HgCd₃Se₄ (P4̄3m), holes / r²SCAN with spin–orbit coupling (remark: The undoped crystal's own electrons and holes change the coefficient by 10 μV/K or more up to 10¹⁸ per cm³ at 600 K and up to 10¹⁹ at 900 K, and the second set's often at heavier doping and lower temperature too. Those values, of which some even have their sign reversed, hang on the gap, and on giving electrons and holes the same relaxation time. r2SCAN usually makes a gap too narrow. HSE06 gives these bands a gap of 0.94 eV) / Seebeck coefficient S at T = 600 K and doping concentration 1e+18 cm⁻³: 526 μV/K / Seebeck coefficient S at T = 600 K and doping concentration 1e+19 cm⁻³: 409 μV/K / Seebeck coefficient S at T = 600 K and doping concentration 1e+20 cm⁻³: 223 μV/K / Seebeck coefficient S at T = 600 K and doping concentration 1e+21 cm⁻³: 96 μV/K
Ga₂GeSe (I4̄2d), holes / HSE06 with spin–orbit coupling / Seebeck coefficient S at T = 600 K and doping concentration 1e+18 cm⁻³: 634 μV/K / Seebeck coefficient S at T = 600 K and doping concentration 1e+19 cm⁻³: 437 μV/K / Seebeck coefficient S at T = 600 K and doping concentration 1e+20 cm⁻³: 251 μV/K / Seebeck coefficient S at T = 600 K and doping concentration 1e+21 cm⁻³: 102 μV/K
MgCdTe2 (P3m1), electrons / HSE06 with spin–orbit coupling / Seebeck coefficient S at T = 600 K and doping concentration 1e+18 cm⁻³: -590 μV/K / Seebeck coefficient S at T = 600 K and doping concentration 1e+19 cm⁻³: -392 μV/K / Seebeck coefficient S at T = 600 K and doping concentration 1e+20 cm⁻³: -202 μV/K / Seebeck coefficient S at T = 600 K and doping concentration 1e+21 cm⁻³: -57 μV/K
Ca₂Nb₂O₇ (Fd3̄m), negative charge carriers (e⁻) / r²SCAN with spin–orbit coupling / Seebeck coefficient S at T = 600 K and doping concentration 1e+18 cm⁻³: -629 μV/K / Seebeck coefficient S at T = 600 K and doping concentration 1e+19 cm⁻³: -432 μV/K / Seebeck coefficient S at T = 600 K and doping concentration 1e+20 cm⁻³: -245 μV/K / Seebeck coefficient S at T = 600 K and doping concentration 1e+21 cm⁻³: -114 μV/K
AlRhF6 (R-3), electrons / HSE06 with spin–orbit coupling / Seebeck coefficient S at T = 600 K and doping concentration 1e+18 cm⁻³: -835 μV/K / Seebeck coefficient S at T = 600 K and doping concentration 1e+19 cm⁻³: -636 μV/K / Seebeck coefficient S at T = 600 K and doping concentration 1e+20 cm⁻³: -438 μV/K / Seebeck coefficient S at T = 600 K and doping concentration 1e+21 cm⁻³: -240 μV/K
TiSnO4 (Cm), holes / r²SCAN with spin–orbit coupling / Seebeck coefficient S at T = 600 K and doping concentration 1e+18 cm⁻³: 651 μV/K / Seebeck coefficient S at T = 600 K and doping concentration 1e+19 cm⁻³: 453 μV/K / Seebeck coefficient S at T = 600 K and doping concentration 1e+20 cm⁻³: 259 μV/K / Seebeck coefficient S at T = 600 K and doping concentration 1e+21 cm⁻³: 96 μV/K
BaV₂O₆ (C222), holes / HSE06 with spin–orbit coupling / Seebeck coefficient S at T = 600 K and doping concentration 1e+18 cm⁻³: 729 μV/K / Seebeck coefficient S at T = 600 K and doping concentration 1e+19 cm⁻³: 531 μV/K / Seebeck coefficient S at T = 600 K and doping concentration 1e+20 cm⁻³: 333 μV/K / Seebeck coefficient S at T = 600 K and doping concentration 1e+21 cm⁻³: 139 μV/K
ScAlSe3 (Ama2), electrons / r²SCAN with spin–orbit coupling / Seebeck coefficient S at T = 600 K and doping concentration 1e+18 cm⁻³: -689 μV/K / Seebeck coefficient S at T = 600 K and doping concentration 1e+19 cm⁻³: -491 μV/K / Seebeck coefficient S at T = 600 K and doping concentration 1e+20 cm⁻³: -297 μV/K / Seebeck coefficient S at T = 600 K and doping concentration 1e+21 cm⁻³: -129 μV/K
Ag3SnP7 (P21/m), holes / r²SCAN with spin–orbit coupling (remark: The undoped crystal's own electrons and holes change the coefficient by 10 μV/K or more up to 10¹⁸ per cm³ at 600 K and up to 10¹⁹ at 900 K, and the second set's often at heavier doping and lower temperature too. Those values hang on the gap, and on giving electrons and holes the same relaxation time. r2SCAN usually makes a gap too narrow. HSE06 gives these bands a gap of 1.09 eV) / Seebeck coefficient S at T = 600 K and doping concentration 1e+18 cm⁻³: 602 μV/K / Seebeck coefficient S at T = 600 K and doping concentration 1e+19 cm⁻³: 424 μV/K / Seebeck coefficient S at T = 600 K and doping concentration 1e+20 cm⁻³: 236 μV/K / Seebeck coefficient S at T = 600 K and doping concentration 1e+21 cm⁻³: 86 μV/K
Bi2Se2S (R3m), holes / HSE06 with spin–orbit coupling / Seebeck coefficient S at T = 600 K and doping concentration 1e+18 cm⁻³: 227 μV/K / Seebeck coefficient S at T = 600 K and doping concentration 1e+19 cm⁻³: 418 μV/K / Seebeck coefficient S at T = 600 K and doping concentration 1e+20 cm⁻³: 255 μV/K / Seebeck coefficient S at T = 600 K and doping concentration 1e+21 cm⁻³: 110 μV/K
double perovskite Ba₂HoSbO₆, holes / HSE06 / Seebeck coefficient S at T = 600 K and doping concentration 1e+18 cm⁻³: 812 μV/K / Seebeck coefficient S at T = 600 K and doping concentration 1e+19 cm⁻³: 614 μV/K / Seebeck coefficient S at T = 600 K and doping concentration 1e+20 cm⁻³: 416 μV/K / Seebeck coefficient S at T = 600 K and doping concentration 1e+21 cm⁻³: 219 μV/K
InGa₂AlO₆ (C2/c), negative charge carriers (e⁻) / r²SCAN with spin–orbit coupling / Seebeck coefficient S at T = 600 K and doping concentration 1e+18 cm⁻³: -424 μV/K / Seebeck coefficient S at T = 600 K and doping concentration 1e+19 cm⁻³: -232 μV/K / Seebeck coefficient S at T = 600 K and doping concentration 1e+20 cm⁻³: -81 μV/K
NdZnPO (R-3m), electrons / HSE06 / Seebeck coefficient S at T = 600 K and doping concentration 1e+18 cm⁻³: -682 μV/K / Seebeck coefficient S at T = 600 K and doping concentration 1e+19 cm⁻³: -484 μV/K / Seebeck coefficient S at T = 600 K and doping concentration 1e+20 cm⁻³: -289 μV/K / Seebeck coefficient S at T = 600 K and doping concentration 1e+21 cm⁻³: -110 μV/K
InB₃O₆ (C2), negative charge carriers (e⁻) / HSE06 with spin–orbit coupling / Seebeck coefficient S at T = 600 K and doping concentration 1e+18 cm⁻³: -520 μV/K / Seebeck coefficient S at T = 600 K and doping concentration 1e+19 cm⁻³: -324 μV/K / Seebeck coefficient S at T = 600 K and doping concentration 1e+20 cm⁻³: -145 μV/K
BaSrPdO₃ (C2/m), holes / r²SCAN with spin–orbit coupling (remark: The undoped crystal's own electrons and holes change the coefficient by 10 μV/K or more up to 10¹⁹ per cm³ at 600 K and up to 10²⁰ at 900 K, and the second set's often at heavier doping and lower temperature too. Those values, of which some even have their sign reversed, hang on the gap, and on giving electrons and holes the same relaxation time. r2SCAN usually makes a gap too narrow. HSE06 gives these bands a gap of 2.01 eV) / Seebeck coefficient S at T = 600 K and doping concentration 1e+18 cm⁻³: -267 μV/K / Seebeck coefficient S at T = 600 K and doping concentration 1e+19 cm⁻³: 411 μV/K / Seebeck coefficient S at T = 600 K and doping concentration 1e+20 cm⁻³: 367 μV/K / Seebeck coefficient S at T = 600 K and doping concentration 1e+21 cm⁻³: 180 μV/K
Zr₃O₃N₂ (Cm), negative charge carriers (e⁻) / r²SCAN with spin–orbit coupling / Seebeck coefficient S at T = 600 K and doping concentration 1e+18 cm⁻³: -648 μV/K / Seebeck coefficient S at T = 600 K and doping concentration 1e+19 cm⁻³: -450 μV/K / Seebeck coefficient S at T = 600 K and doping concentration 1e+20 cm⁻³: -254 μV/K / Seebeck coefficient S at T = 600 K and doping concentration 1e+21 cm⁻³: -76 μV/K
BaSiTe3 (P-1), electrons / r²SCAN with spin–orbit coupling (remark: The undoped crystal's own electrons and holes change the coefficient by 10 μV/K or more up to 10¹⁸ per cm³ at 900 K, and the second set's often at heavier doping and lower temperature too. Those values hang on the gap, and on giving electrons and holes the same relaxation time. r2SCAN usually makes a gap too narrow. HSE06 gives these bands a gap of 1.43 eV) / Seebeck coefficient S at T = 600 K and doping concentration 1e+18 cm⁻³: -679 μV/K / Seebeck coefficient S at T = 600 K and doping concentration 1e+19 cm⁻³: -480 μV/K / Seebeck coefficient S at T = 600 K and doping concentration 1e+20 cm⁻³: -284 μV/K / Seebeck coefficient S at T = 600 K and doping concentration 1e+21 cm⁻³: -93 μV/K
Ca₂TiO₄ (I4/mmm), holes / HSE06 with spin–orbit coupling / Seebeck coefficient S at T = 600 K and doping concentration 1e+18 cm⁻³: 715 μV/K / Seebeck coefficient S at T = 600 K and doping concentration 1e+19 cm⁻³: 517 μV/K / Seebeck coefficient S at T = 600 K and doping concentration 1e+20 cm⁻³: 321 μV/K / Seebeck coefficient S at T = 600 K and doping concentration 1e+21 cm⁻³: 141 μV/K
double perovskite Cs₂NaTbCl₆, negative charge carriers (e⁻) / r²SCAN with spin–orbit coupling / Seebeck coefficient S at T = 600 K and doping concentration 1e+18 cm⁻³: -724 μV/K / Seebeck coefficient S at T = 600 K and doping concentration 1e+19 cm⁻³: -526 μV/K / Seebeck coefficient S at T = 600 K and doping concentration 1e+20 cm⁻³: -330 μV/K / Seebeck coefficient S at T = 600 K and doping concentration 1e+21 cm⁻³: -152 μV/K
rock-salt MgS (Fm3̄m), holes / r²SCAN with spin–orbit coupling / Seebeck coefficient S at T = 600 K and doping concentration 1e+18 cm⁻³: 738 μV/K / Seebeck coefficient S at T = 600 K and doping concentration 1e+19 cm⁻³: 540 μV/K / Seebeck coefficient S at T = 600 K and doping concentration 1e+20 cm⁻³: 344 μV/K / Seebeck coefficient S at T = 600 K and doping concentration 1e+21 cm⁻³: 164 μV/K
1T-PtSe2 (P-3m1), electrons / r²SCAN with spin–orbit coupling (remark: The undoped crystal's own electrons and holes change the coefficient by 10 μV/K or more up to 10²⁰ per cm³ at 300 K, up to 10²⁰ at 600 K and up to 10²¹ at 900 K, and the second set's often at heavier doping and lower temperature too. Those values hang on the overlap, and on giving electrons and holes the same relaxation time. r2SCAN can close a real gap. HSE06 gives these bands no gap) / Seebeck coefficient S at T = 600 K and doping concentration 1e+18 cm⁻³: -83 μV/K / Seebeck coefficient S at T = 600 K and doping concentration 1e+19 cm⁻³: -87 μV/K / Seebeck coefficient S at T = 600 K and doping concentration 1e+20 cm⁻³: -114 μV/K / Seebeck coefficient S at T = 600 K and doping concentration 1e+21 cm⁻³: -127 μV/K
Ba₂BiSbS₅ (Cmc2₁), negative charge carriers (e⁻) / HSE06 with spin–orbit coupling / Seebeck coefficient S at T = 600 K and doping concentration 1e+18 cm⁻³: 1 μV/K / Seebeck coefficient S at T = 600 K and doping concentration 1e+19 cm⁻³: -140 μV/K / Seebeck coefficient S at T = 600 K and doping concentration 1e+20 cm⁻³: -145 μV/K / Seebeck coefficient S at T = 600 K and doping concentration 1e+21 cm⁻³: -59 μV/K
C16H14K2N6O5 (C2), holes / HSE06 with spin–orbit coupling (remark: The holes are so heavy that they may hop rather than move in bands, which the calculation assumes) / Seebeck coefficient S at T = 600 K and doping concentration 1e+18 cm⁻³: 764 μV/K / Seebeck coefficient S at T = 600 K and doping concentration 1e+19 cm⁻³: 566 μV/K / Seebeck coefficient S at T = 600 K and doping concentration 1e+20 cm⁻³: 367 μV/K / Seebeck coefficient S at T = 600 K and doping concentration 1e+21 cm⁻³: 167 μV/K
BaSrGaGeN (P2₁/m), holes / r²SCAN with spin–orbit coupling (remark: The undoped crystal's own electrons and holes change the coefficient by 10 μV/K or more up to 10¹⁹ per cm³ at 300 K, up to 10²⁰ at 600 K and up to 10²⁰ at 900 K, and the second set's often at heavier doping and lower temperature too. Those values hang on the gap, and on giving electrons and holes the same relaxation time. r2SCAN usually makes a gap too narrow. HSE06 gives these bands a gap of 0.37 eV) / Seebeck coefficient S at T = 600 K and doping concentration 1e+18 cm⁻³: 94 μV/K / Seebeck coefficient S at T = 600 K and doping concentration 1e+19 cm⁻³: 129 μV/K / Seebeck coefficient S at T = 600 K and doping concentration 1e+20 cm⁻³: 156 μV/K / Seebeck coefficient S at T = 600 K and doping concentration 1e+21 cm⁻³: 30 μV/K